Calculated properties

Calculations on SiC in P42/mnm (+1.6% biaxial strain in the (001) plane, other dimensions held) with r²SCAN yield a mean nearest-neighbour distance of 1.874 Å, a minimum distance from Si to its nearest neighbors of 1.874 Å and a longest Si bond length in the first coordination shell of 1.929 Å.